Calculated properties

Compound, Symmetry, Case, Method, Remark, Result, measured
WO2Cl2, Imm2, -, "an independent-particle absorption spectrum (r2SCAN+D4, shifted to HSE06's gap)", on HSE06's gap, Abbe number 6.6, -
KNi₃TlS₂, "R3̄m, rhombohedral", -, "the learned potential PET-OMATPES, at its own relaxed structure and not DFT's", -, mean atomic volume of the MLFF-optimized structure 21.01 Å³ per atom; formation energy from a machine learning potential at its own optimized geometries -0.511 eV per atom; MLIP energy above competing phases (MLIP-relaxed structures) 60 meV atom⁻¹, -
CaMgAg, "Pnma, orthorhombic", -, "r2SCAN, from the optical spectrum", -, ħω_p (Drude) 4.78 eV, -
Ti₆C₂O, "P3̄1m, trigonal", -, r²SCAN, -, volume 12.7 Å³ per atom, -
YBiCu₂S₄, "P2/m, monoclinic", -, r²SCAN, -, theoretical density 5.37 g/cm³; energy above the convex hull of competing phases 34 meV atom⁻¹; E_coh per atom 4.20 eV per atom, -
2H-TaS₂, -, -, vdW-DF3-opt2, -, theoretical density 7.17 g/cm³; DOS at the Fermi level 0.79 per eV per atom, density = 6.86 g/cm³ (hexagonal)
LaPO₄, "I4₁/amd, tetragonal", temperature: 300, "Boltzmann equation in PET-OMat, on a structure that the potential relaxed and DFT didn't", -, "ratio of coherences' conductivity κ_C to total lattice thermal conductivity at room temperature (Boltzmann equation, machine-learned force field) 3 %; four-phonon scattering fraction for heat-carrying phonons at room temperature (BTE, MLIP) 7 %; MLIP-BTE mean free path Λ_50 at 50% thermal conductivity accumulation at room temperature 36.6 nm", -
cubic perovskite CsHgCl₃, -, -, r2SCAN+rVV10, -, theoretical density 4.96 g/cm³; energy above the convex hull of competing phases 7 meV atom⁻¹; E_coh per atom 2.59 eV per atom; DOS at the Fermi level 0.04 per eV per atom, -
TlSCN, R3m, -, r²SCAN, -, theoretical density 3.96 g/cm³; E_coh per atom 4.31 eV per atom, "TlSCN (orthorhombic, Pbcm): density = 4.956 g/cm³"
SrAl₂TiO₆, "Cmcm, orthorhombic", -, r²SCAN, -, volume 12.6 Å³ per atom, -
Yb₂BeSi₂O₇, "P4̄2₁m, tetragonal", -, "r2SCAN, quasi-harmonic to first order", -, "mean linear thermal expansion coefficient at room temperature from r2SCAN 7.9 ppm/°C; mean α_L (r²SCAN, 300–1000 K) 9.4 ppm/°C; average Grüneisen parameter at room temperature (r2SCAN) 1.13; α_V B_T (300 K, r²SCAN) 2.74 MPa/K", -
BaZrP₂, "R3̄m, rhombohedral", -, r²SCAN, -, volume 25.0 Å³ per atom, -
Sc₃HfC₂, "R3̄m, rhombohedral", -, "r2SCAN, from the optical spectrum", -, ħω_p (Drude) 2.67 eV, -
Li₂MgSb, "Fm3̄m, cubic", -, r²SCAN, -, plasma energy (minimum over polarisation directions) 6.01 eV; α_sol (flat surface) 46 %; plasmonic figure of merit −ε′/ε″ at 300 nm 0.95; R(300 nm) 65 %; luminous transmittance in daylight (10 nm film) 42 %; polarization contrast in reflectance at 300 nm 0 points, -
Cu3ScCl6, R-3, -, r²SCAN, -, net spin moment 0.00 Bohr magnetons per atom, -
BaZnB2O5, C2, -, r²SCAN, -, "maximum thickness-extensional electromechanical coupling k_t² 1.0 %; maximum longitudinal piezoelectric strain coefficient 5.5 pC/N; maximum longitudinal piezoelectric constant e_33 0.34 C m⁻²; max. clamped-film piezoelectric constant e31,f 0.39 C m⁻²; piezoelectric voltage coefficient g_33 along the direction of its maximum 80.5 mV m/N; maximum energy harvesting figure of merit e31,f²/ε 2.3 GPa", -
Ba2MgF6, I4/mmm, -, r²SCAN, -, net spin moment 0.00 Bohr magnetons per atom, -
Rb₂CuSb, "Cmcm, orthorhombic", -, HSE06, -, calculated bandgap 1.69 eV, -
ordered GeTe₀.₈S₀.₂, "R3m, rhombohedral", -, r2SCAN+D4, -, electron effective mass m* 0.21 mₑ, -
Li₂PtP₂, "P4/mbm, tetragonal", -, r²SCAN, -, net spin moment 0.00 Bohr magnetons per atom, -
KCu3S2, C2/m, -, PBE, -, E_form -0.47 eV per atom, -
CaZn(SCN)₄, "I4̄, tetragonal", -, DD-r2SCANH with spin-orbit coupling, -, difference between the lowest direct and fundamental band gaps (E_dir − E_g) in DD-r2SCANH 0.32 eV, -
K₂NbO₃(OH), "Fdd2, orthorhombic", -, r²SCAN, -, net spin moment 0.00 Bohr magnetons per atom, -
BNH₂, "R3m, rhombohedral", -, PBE0, -, E_g^PBE0 7.91 eV, -